Pd3Ni8As4 in Fm-3m by r²SCAN → shear modulus of elasticity 63 GPa, modulus of elasticity 171 GPa
FeV2Ge in P42/mmc by r²SCAN → volume per atom 12.8 Å^3/atom